DFT results

At the HSE06 level, Al₆AsPSb₄ (space group C222) (remark: doubtful: it includes the strain energy of another functional's geometry) shows an E_mix (ref. Al₃Sb₂P and Al₃Sb₂As, both I4̄m2) of -0.620 meV/atom.